MS-PBEl gives As_Mg in Mg2SiO4 (space group I4_1/amd, tetragonal) (1 out of 8) (remark: doubtful: it includes the strain energy of another functional's geometry) a substitution energy E_sub of 7.0 eV.